PBEsol predicts that tetragonal SrCaO2 (strontium calcium oxide) (#141) has a Hill shear modulus of 67.31 GPa, a polycrystalline Young's modulus (Hill) of 165.9 GPa, a c11 of 200.2 GPa, a c12 of 51.33 GPa and a c13 of 53.98 GPa.

HSE06 gives RbK3Na4S4 (I4mm) a calculated minimum vertical band gap of 3.524 eV.

r²SCAN predicts that MgLa2HfO6 (R-3) has a unit-cell parameter a of 5.732 Å, a lattice constant c of 13.78 Å, a mass density of 7.326 g/cc and an avg. NN distance rNN of 2.131 Å.

Hartree-Fock predicts that CdZn3O4 (R3m) (-2.4% biaxial strain in the (11-20) plane) has a cell volume per atom of 12.9 Å³/atom.

PET-OMAD-S (machine-learned potential) gives tetragonal LiAg3I4 (lithium silver iodide) (#121) ((001) plane strained biaxially by +3%, remaining dimensions unchanged) an E_strain of 8.559 meV per atom and an average in-plane normal stress (+ tensile, − compressive) of 1.296 GPa.

MACE-MPA-0 (machine-learned potential) predicts that trigonal RbYTe2 (rubidium yttrium telluride) (#164) has a softest optical mode frequency at q = 0 (negative if unstable) of 48.40 cm^-1.

HSE06 gives tetragonal cadmium oxide (#87) (uniaxial strain ε = +2.4% along [100]) a lattice constant c of 3.718 Å, a mass density of 5.498 g/cc, an avg. NN distance rNN of 2.127 Å, a shortest Cd–neighbor distance in the first coordination shell of 2.122 Å, a longest center-to-vertex distance in the Cd coordination polyhedron of 2.243 Å and a mean transverse normal strain of -1.043 %. In the lab, unstrained CdO (Fm-3m) shows a density of 8.15 g/cm³ (293 K, crystalline).

PET-MAD-S 1.6 (machine-learned potential) predicts that Hg4S2SeTe (I-42m) has a bulk elastic modulus of 48 GPa.

LDA predicts that Y3PdAg2 (P4/mmm) (remark: doubtful: it includes the strain energy of another functional's geometry) has a formation energy per atom of -0.51 eV atom⁻¹.

AM05+SOC predicts that cubic Ba-Na-Mg compound BaNa2Mg (#225) (in the BaCa2Mg lattice) has a calculated E_gap of 0.00 eV.

r²SCAN gives rhombohedral InYAgNaI6 (#146) (+2% biaxial strain parallel to (0001)) an E_strain of 2.219 meV per atom and an average in-plane normal stress (+ tensile, − compressive) of 0.449 GPa.

HSE06+BSE gives GaAlO3 (R-3) a refractive index n at 589 nm with electron-hole interaction of 1.969.

r2SCAN+SOC gives monoclinic AgK3Br3I (#8) a formation energy per atom of -1.60 eV atom⁻¹.

PBEsol predicts that triclinic Zn2Cd4Se2Te3S (#1) (-1% biaxial strain parallel to (100)) has a calculated minimum vertical band gap of 0.673 eV.

r²SCAN gives orthorhombic Rh-Sn compound Rh5Sn (#65) (remark: without LO-TO splitting) a top zone-centre optical mode of 223 cm^-1.

PET-OMat-S+D3(BJ) (machine-learned potential) predicts that orthorhombic Mg3CdSeTe3 (#38) has a Hill shear modulus of 11.00 GPa, a polycrystalline Young's modulus (Hill) of 30.18 GPa, a VRH Poisson's ratio of 0.372, a longitudinal sound velocity vl (polycrystalline) of 3.566 km s⁻¹, a polycrystalline shear wave velocity of 1.610 km s⁻¹ and a Debye temperature derived from elastic moduli of 170.9 K.